| compound | system | functional | remark | result |
|---|---|---|---|---|
| adsorbed H2 on RhAl(110) (mixed Al/Rh termination, Cl precoverage 6.9 nm⁻²) | cell cross-section 1.01 nm^2 | optB88-vdW//rev-vdW-DF2 | the same calculation in rev-vdW-DF2 missed its lab check on clean surfaces | adsorption energy E_ads (negative = bound) -0.27 eV |
| H loss from C2H5* to give CH3CH* and H* on the Al-terminated (110) facet of Al3Ti already carrying 10.7 C adatoms per nm² | cell cross-section 1.4 nm^2 | rev-vdW-DF2 | this method missed its lab check on clean surfaces' barriers; the surface itself rearranges; the layer rearranges into a lower form than its reference; the layer has a lower arrangement that the search missed; the barrier may be too high, as the path starts above the reactants' lowest state; counts from the reactant's rearranged layer; the top may be too high, as its layer is in a higher form than the reactant's; may include a further rebuilding of the surface | transition-state energy relative to the adsorbed reactant 1.87 eV |
| bilayer of α-In2Se3-type In2Te3 (fourfold side down) on α-In2Se3-type In2Te3 (fourfold side up) in AcBbA BaAcB stacking | atomic planes listed from the bottom, A/B/C for anions and a/b/c for cations | rev-vdW-DF2 | not checked against measurements; rough, as the fitted sliding curve is poor | wavenumber of the rigid-layer shear mode 9.9 cm-1 |
| chlorinated rutile TiO2(110), with 2.6 terminal Cl and 2.6 bridging Cl per nm² | C atom (bonded to 3 H and C) of intact adsorbed EtSH, at a coverage of 0.87/nm² | PBEsol ΔSCF on r2SCAN+rVV10 geometries | not checked against measurements | Eb(C 1s) − Eb(1s of C bonded to 3 H and C in gaseous EtSH) -0.33 eV |
| clean Re(0001) | C atom (in C2H6N; bonded to 3 H and N; one of 2 alike) of the adsorbed product of the step SiMe3(NMe2) → SiMe3* + NMe2*, at a coverage of 0.95/nm² | r2SCAN ΔSCF on r2SCAN+rVV10 geometries | not checked against measurements; the product may have lower forms | core-level C 1s binding-energy shift (relative to C bonded to 3 H and N in gaseous SiMe3(NMe2), after adding the adsorbate-free surface's work function) -0.88 eV; initial-state C 1s CLS (ref.: C bonded to 3 H and N in gas-phase DMATMS, work function Φ of the adsorbate-free surface added) 1.77 eV; final-state contribution to the C 1s core-level shift relative to C bonded to 3 H and N in gas-phase SiMe3(NMe2) (work function of the adsorbate-free surface added) -2.65 eV |
| bare CoSi2(111), ending in a Si-Co-Si trilayer | ordered monolayer of the carboxylic acid C11H5F17O2 (R-COOH → RCOO* + ½ H2, R = 1H,1H,2H,2H-perfluorodecyl), 3.28 molecules per nm², 2 per cell | BEEF-vdW on rev-vdW-DF2 geometries | not checked against measurements | reaction energy per molecule relative to the uncoated surface and gas-phase molecules (negative = favorable) -1.72 eV; WF of the uncoated surface 5.37 eV |
| perovskite CaTiO3 with 2 Na for Ca and 2 Nb for Ti in 8 formula units | one quasi-random cell, stress-free, space group P1, pseudocubic axes a ≤ b ≤ c, single domain at 0 K and fixed strain | r2SCAN+rVV10 with PBEsol's Born charges and ε∞ | this method missed its lab check; the perovskite cell's tilts and polarity may come from its cation order; the cell is polar, so this may be a frozen ferroelectric's response; r2SCAN+rVV10 overestimates undoped CaTiO3's permittivity | effective dielectric constant along the a axis over a ±1 MV/cm field range 129; field-induced polarization along a at 1 MV/cm (stiffer sense) 10.70 μC cm⁻²; energy stored per unit volume at 1 MV/cm along a, in the less easily polarised sense 4.53 J/cm³ |
| bare Mo(110) | ordered monolayer of the carboxylic acid C7H5F9O2 (R-COOH → RCOO* + ½ H2, R = 1H,1H,2H,2H-perfluorohexyl), 2.86 molecules per nm², 1 per cell | BEEF-vdW on rev-vdW-DF2 geometries | not checked against measurements; a carboxylate has bent over, and binds through its carbon too | reaction energy per molecule relative to the uncoated surface and gas-phase molecules (negative = favorable) -2.21 eV |
| clean Cu(111) | gain peak (mostly the C-O stretch of CO bonded to Mo; the 2nd highest in wavenumber of 3 such) in the infrared difference spectrum (after less before, reacting groups only, field normal to the surface, 20 cm-1 line width) of the step Mo(CO)6 → Mo(CO)5* + CO*, supercell cross-section 0.9 nm² | r2SCAN+rVV10 | such values missed their lab check in r2SCAN+rVV10; the product may have lower forms | harm. freq. 2032 cm-1 |
| clean Ni(111) | ordered monolayer of the amine C10H6F17N (R-NH2 → RNH2*, R = 1H,1H,2H,2H-perfluorodecyl), grafting density 3.21 molecules/nm², 1 per simulation cell | rev-vdW-DF2 | not checked against measurements | reaction energy per molecule relative to the uncoated surface and gas-phase molecules (negative = favorable) -1.66 eV; monolayer formation energy per unit area from the uncoated surface and the gas (negative if favourable) -5.3 eV/nm²; WF of the uncoated surface 5.38 eV |
| β-Si3N4(0001) with 6.0 NH2 and 6.0 NH per nm² | band of the Si-N stretch of NH2 bonded to Si (mixed with the rock of NH2 bonded to Si; one mode per cell) at the reacting site after the step N-MoCl4* + NH3 → N-MoCl3(NH2)* + HCl (earlier: MoCl5 binds at N-H and loses Cl as HCl; one surface proton had also moved), 1.5 nm² cell | r2SCAN+rVV10 | the product may have lower forms | mean internuclear distance r of the bonds taking part in the stretch 1.700 angstrom; k∥ (Cartesian, interatomic, along the bond) 23.3 eV/Å²; fraction of the band's vibrational character from the assigned motion 52 % |
| centrosymmetric orthorhombic (Pbcn) Hf0.75Zr0.25O2 with Ga dopants on 12.5% of the metal sites and dopant-compensating vacancies on 3.12% of the O sites | zero stress, one Hf21Zr7Ga4O62 special quasirandom structure (SQS) | r2SCAN meta-GGA | not checked against measurements | shortest pseudocubic lattice parameter 4.917 angstrom; second-longest pseudocubic lattice parameter 5.197 angstrom; length of the longest pseudocubic cell edge 5.669 angstrom |
| HCHO(ads) → HCO(ads) + H(ads) on Ru(0001) at an O precoverage of 11.8 nm⁻² | cell cross-section 1.02 nm^2 | harmonic transition-state theory on RPBE//rev-vdW-DF2 | the barrier may be too high, as the path starts above the reactants' lowest state | log10 of the reverse rate coefficient in s⁻¹ per surface site at 300 °C, for unit coverages of the reacting species 7.6 |
| substitutional Ru on the Co site at the coincidence-site interface of Si-terminated CoSi2(111) and Si-terminated 3C-SiC(111) | A = 1.10 nm² per solute, coincidence lattice of 9:13 surface meshes, azimuthal rotation 13.9°, SiC strained by 1.5% and 1.5% | r2SCAN meta-GGA | this method missed its lab check; an idealized interface, with no sites tried inside the SiC | Rice-Wang strengthening energy per solute atom (positive = strengthening, negative = embrittling), solute remaining on the CoSi2 surface 0.15 eV; ΔW_sep (solute on the CoSi2 fracture surface) 0.02 J m-2 |
| (101) α-cristobalite SiO2 bearing 4.9 NH2 groups per nm² | etch step (*O)SiF3 + HCl(g) → *OH + SiClF3(g) (HCl breaking the last Si-O back bond; once the site has reacted with 2 HF), supercell cross-section 1.63 nm² | transition-state theory on rev-vdW-DF2//r2SCAN+rVV10 | r2SCAN+rVV10 missed its lab check on barriers; a higher saddle may lie on the way; the surface is metastable, as it has a lower form | log10 of the rate of passage through the TS in s⁻¹ per free site from the gas-phase reactant at 1 Torr and 250 °C -6.6; log10 of the rate of passage through the TS in s⁻¹ per free site from the gas-phase reactant at 1 Torr and 600 °C -3.1 |
| hydroxylated α-Al2O3(0001) surface with 15.3 bridging OH groups per nm² | intact adsorbed tricarbonyl(2,3-dimethylbutadiene)ruthenium, at a coverage of 0.73/nm² | r2SCAN on r2SCAN+rVV10 geometries | - | ΔE_vac relative to the adsorbate-free surface 0.89 eV |
| vapour-phase abstraction Al(CH3CH(CH3)O)(CH3)2 + NH2 → Al(CH3CH(CH2)O)(CH3)2 + NH3 | - | PBE0-D3(BJ)//ωB97X-D3(BJ) | the same calculation in ωB97M-V missed its lab check on activation energies; the saddle lies below the separated products | enthalpy barrier at 298 K with respect to the free reactants on the doublet potential energy surface -71.0 kJ/mol |
| underdense amorphous InGaZnO4 of density 5.53 g/cm³ | O atom (bonded to 1 Ga and 2 Zn; 3.21 Å from the defect) (the higher in coupling of 2 such) at two interstitial H from a split H2 (charge 0; as one H on metal and a hydroxyl; the metals nearest to either H are Zn at 1.7 Å, Zn at 1.7 Å, Zn at 2.3 Å, Ga at 2.4 Å and Ga at 2.6 Å) | r2SCAN meta-GGA | such values missed their lab check; a learned potential made the glass | C_Q(¹⁷O) 5.66 MHz; electric field gradient asymmetry parameter 0.44 |
| amorphous multicomponent oxide with In, Ga and Zn cations in a mole ratio of 1:4:1 | O atom (neighbours Ga at 1.88 Å (which has 4 O), Ga at 1.96 Å (5 O), Ga at 2.02 Å (5 O); 2.61 Å from the defect) at an O vacancy (charge +2; the missing O was bonded to 1 In and 2 Ga; nearest metals In at 1.8 Å, Ga at 2.2 Å, Ga at 2.5 Å, In at 3.2 Å and Ga at 3.5 Å), broadened by 1 eV, energy scale aligned to the experimental peak of ZnO | LAK with a full core hole on r2SCAN geometries | not checked against measurements; a learned potential made the glass; includes a lasting rearrangement of the glass | O K-edge absorption cross section at the 1st of 4 peaks 1.35 Mb; O K-edge absorption cross section at the 2nd of 4 peaks 0.86 Mb; photoabsorption cross-section σ at the 3rd of 4 O K-edge peaks 0.67 Mb; O K-edge absorption cross section at the 4th of 4 peaks 0.52 Mb |
| amorphous HfO2 with a surface fluorine density of 6.7 nm⁻² | surface Hf atom (bonded to 4 O and 2 F, and to N of the adsorbate; 3.3 Å below the adsorbate-free surface's top heavy atom) beside intact adsorbed N2H4, at a coverage of 0.84/nm² | PBEsol ΔSCF on r2SCAN+rVV10 geometries | its lab check passed, but had no case like this; one small patch, and a learned potential made the glass; the surface is metastable, as it has a lower form; a bond of the surface opens; less sure for a transition metal in a compound | binding energy offset of the hafnium 4f7/2 photoemission peak from the substrate's own peak 0.68 eV |
| non-crystalline In-Ga oxide of metal composition In:Ga = 1:1 | O atom (bonded to 1 In and 2 Ga; 2.78 Å from the defect) at interstitial H (charge -1; as a hydroxyl; nearest metals Ga at 2.3 Å, Ga at 2.6 Å, In at 2.6 Å, Ga at 2.6 Å and In at 2.7 Å) | HSE06 on r2SCAN geometries | such values missed their lab check; a learned potential made the glass; metals trap two of the electrons, and in HSE06 such forms are almost never as stable as charge +1; includes a lasting rearrangement of the glass | C_Q(¹⁷O) 6.23 MHz |
| reaction TiCpCl3(g) + 7 SiH3Cl(g) → TiSi2(s) + 5 SiCl2(g) + 5/2 C2H2(g) + 21/2 H2(g) | - | RPBE//rev-vdW-DF2 | this method missed its lab check, putting depositions too far uphill | ZPE-uncorrected reaction energy (electronic energies only) 12.04 eV; ΔrG at 200 °C, pi = 1 bar for every gas 4.97 eV; ΔrG at 300 °C, pi = 1 bar for every gas 3.67 eV; ΔrG at 400 °C, pi = 1 bar for every gas 2.36 eV |
| amorphous multicomponent oxide with In, Ga and Zn cations in a mole ratio of 2:3:1 | O atom (bonded to 2 In, 1 Ga and 1 Zn; 2.98 Å from the defect) at interstitial H (charge -1; as H on metal; nearest metals Ga at 1.7 Å, In at 2.2 Å, Ga at 2.8 Å, Zn at 2.9 Å and In at 3.0 Å) | r2SCAN meta-GGA | not checked against measurements; a learned potential made the glass; usually not the lowest form at this charge; includes a lasting rearrangement of the glass; without the cell's charged background, about 0.2 eV higher per unit of positive charge; with the core hole its sign may differ | initial-state ΔBE(O 1s) vs. the O mean in the defect-free film -0.06 eV; defect-induced initial-state shift in the O 1s binding energy of the same atom 0.04 eV |
| clean SrO-terminated tetragonal SrTiO3(001) surface after substitution of 7.4 O nm⁻² by 2 Cl each | reaction O(surface) + 2 HCl(g) → 2 Cl(surface) + H2O(g), 1.21 nm^2 surface supercell | RPBE//r2SCAN+rVV10 | not checked against measurements; a rebuilt layer, which a real surface needn't reach | average reaction energy from zero to this coverage -1.81 eV; mean ΔE_rxn from 5.0 nm⁻² up to this coverage -1.07 eV |